TaP (P-6m2, hexagonal), substitutional molybdenum impurity at the tantalum site (Mo_Ta), under -1.2% of biaxial strain in the (0001) plane, 1 in 18 by PBE → substitution energy 0.5 eV
TaWTe4 (P-6m2, hexagonal), substitutional gallium impurity at the tungsten site (Ga_W), 1 in 4 by PET-MAD-S 1.6 (machine-learned potential) (remark: doubtful: it includes the strain energy of another functional's geometry) → substitution energy 1.3 eV
Ga3V3N8 (Pm), Si substituting for N (site 3 of 8), 1 in 16 by LDA (remark: doubtful: it includes the strain energy of another functional's geometry) → substitution energy 2.0 eV
NbWAl10 (P312, trigonal), substitutional zirconium impurity at the niobium site (Zr_Nb), 1 in 4 by PET-MAD-S 1.6 (machine-learned potential) → substitution energy 0.1 eV
ScInAl2O6 (R3, rhombohedral), substitutional hafnium impurity at the scandium site (Hf_Sc), 1 in 4 by MACE-MPA-0 (machine-learned potential) → substitution energy 0.2 eV
TiNbAl6 (C2/m, monoclinic), substitutional indium impurity at the aluminum site (In_Al) (next to 8 Al, 1 Nb and 3 Ti), 1 in 18 by r2SCAN → substitution energy 0.8 eV
In2GaSb3 (Cm, monoclinic), substitutional germanium impurity at the gallium site (Ge_Ga), 1 in 5 by SevenNet-0+D3(BJ) (machine-learned potential) → substitution energy 0.6 eV
SnGe4Si7 (P1, triclinic), substitutional antimony impurity at the germanium site (Sb_Ge) (site 1 of 4), 1 in 8 by r2SCAN (remark: doubtful) → substitution energy 1.0 eV